First-principles data

P2/c Lu2WO6(001) on I-42m Cu2HgGeS4(110) by r2SCAN+rVV10 => ideal work of separation 0.69 J/m²
NaPr2OsO6 in P21/c by r²SCAN => Os-site V_zz 3.95 ×10²¹ V/m², asymmetry parameter of the electric field gradient at Os 0.30
rhombohedral ordered Zr0.75Ti0.25Co2 in No. 160 by r2SCAN+SOC => MAE/V 0.075 MJ/m³, anisotropy energy E_ani 0.0095 meV per magnetic atom, anisotropy field 0.33 T, magnetic hardness parameter κ 0.53, upper bound on (BH)_max 66 kJ/m³
cubic C(100) on a hexagonal CdS(10-10) substrate by r2SCAN+rVV10 with HSE06 band edges => E_v(C) - E_v(CdS) -0.17 eV, E_c(C) - E_c(CdS) 2.94 eV
monoclinic Cu2SO4 in No. 15, calculated at 300 K by r²SCAN => 4ph percentage of the scattering rate of heat-carrying modes 19, wave-like tunneling share of κ_L in percent 21
trigonal AlSnIrO6 in No. 163 by r²SCAN => Ir-site V_zz 12.7 ×10²¹ V/m², asymmetry parameter of the electric field gradient at Ir 0.00, absolute value of the nuclear quadrupole coupling constant of iridium 251 MHz, frequency of the uppermost Ir NQR line 125 MHz
tetragonal Sr2IrAgN in No. 123 by r²SCAN => Ir-site V_zz -53.6 ×10²¹ V/m², asymmetry parameter of the electric field gradient at Ir 0.00
triclinic K3Os(SO2)(CN)4·H2O in No. 2, 189Os Mössbauer spectroscopy by r2SCAN+rVV10 => quadrupolar coupling constant at the Os nucleus 26.32 mm/s, Os-site V_zz 37.0 ×10²¹ V/m², asymmetry parameter of the electric field gradient at Os 0.99
glassy As0.07Te0.28Se0.65 by r2SCAN with HSE06's shift => computed Tauc-plot optical bandgap 1.128 eV, refractive index at a wavelength of 1550 nm 3.112
GaS2 in P-1 by r2SCAN+rVV10 => root-mean-square displacement of gallium atoms along a at 298 K 0.109 Å, √⟨u_b²⟩ of Ga at 298 K 0.144 Å, square root of the c-axis mean-square displacement (MSD) of Ga at 298 K 0.095 Å, root-mean-square displacement of sulfur atoms along a at 298 K 0.131 Å, √⟨u_b²⟩ of S at 298 K 0.131 Å, square root of the c-axis mean-square displacement (MSD) of S at 298 K 0.111 Å
hexagonal Ba2PdAuP2 in No. 187 by r2SCAN+rVV10 => absolute value of the nuclear quadrupole coupling constant of gold 663 MHz, frequency of the uppermost Au NQR line 332 MHz
Na2SO4-V, calculated at 300 K by r²SCAN => frequency below which phonons contribute 50% of κ_L in 100 nm grains 77 cm-1, frequency below which phonons contribute 90% of κ_L in 100 nm grains 178 cm-1
trigonal AcPaPt2Ge2 in No. 164 by r²SCAN => absolute value of the nuclear quadrupole coupling constant of germanium 0.838 MHz, frequency of the uppermost Ge NQR line 0.140 MHz
Y8RhAu2 in C2/m by r²SCAN => Au-site V_zz -20.6 ×10²¹ V/m², asymmetry parameter of the electric field gradient at Au 0.59, absolute value of the nuclear quadrupole coupling constant of gold 272 MHz, frequency of the uppermost Au NQR line 144 MHz
rhombohedral Co6Ni8Pt in No. 148 by r²SCAN => Pt-site V_zz -2.23 ×10²¹ V/m², asymmetry parameter of the electric field gradient at Pt 0.00
CaLa2Ir9 in R-3m by r²SCAN => La-site V_zz 1.27 ×10²¹ V/m²
orthorhombic SrAlH5 in No. 57, electrons as charge carriers by r2SCAN+SOC => Seebeck coefficient S at T = 300 K and doping concentration 1e+21 cm⁻³ -25 μV/K
tetragonal FeVSe2 in No. 115 by r2SCAN+rVV10 => square root of the c-axis mean-square displacement (MSD) of Fe at 298 K 0.119 Å, root mean square atomic displacement (Fe, ⊥ c, 298 K) 0.087 Å, square root of the c-axis mean-square displacement (MSD) of V at 298 K 0.112 Å, root mean square atomic displacement (V, ⊥ c, 298 K) 0.087 Å, square root of the c-axis mean-square displacement (MSD) of Se at 298 K 0.109 Å, root mean square atomic displacement (Se, ⊥ c, 298 K) 0.100 Å
trigonal Ba3P6O6N8 in No. 147, La substituting for Ba (La_Ba), 1a position, fractional coordinates 0, 0, 0, equilibrated with the crystal's decomposition phases by r2SCAN with HSE06 band edges (remark: further charges may be stable) => formation energy at the VBM for charge state +1 -1.54 eV
rhombohedral VFe4AlSi2 in No. 166, hole-type charge carriers by HSE06+SOC => Seebeck coefficient S at T = 900 K and doping concentration 1e+18 cm⁻³ 732 μV/K, Seebeck coefficient S at T = 900 K and doping concentration 1e+19 cm⁻³ 543 μV/K, Seebeck coefficient S at T = 900 K and doping concentration 1e+20 cm⁻³ 347 μV/K, Seebeck coefficient S at T = 900 K and doping concentration 1e+21 cm⁻³ 165 μV/K
rhombohedral Sc2AuAl3 in No. 166 by r²SCAN => Au-site V_zz 7.16 ×10²¹ V/m², asymmetry parameter of the electric field gradient at Au 0.00
cubic Ca4Ru6O19 in No. 197 by r²SCAN => one-dimensional r.m.s. amplitude of vibration of calcium atoms at 0 K 0.055 Å, one-dimensional r.m.s. amplitude of vibration of ruthenium atoms at 0 K 0.032 Å, one-dimensional r.m.s. amplitude of vibration of oxygen atoms at 0 K 0.057 Å
Pnma YF3(010) on Fd-3m C(110) by r2SCAN+rVV10 => ideal work of separation 0.30 J/m², interface dipole Δ 0.03 eV
monoclinic OsPS in No. 14 by r²SCAN => Os-site V_zz -19.5 ×10²¹ V/m², asymmetry parameter of the electric field gradient at Os 0.11, absolute value of the nuclear quadrupole coupling constant of osmium 405 MHz, frequency of the uppermost Os NQR line 203 MHz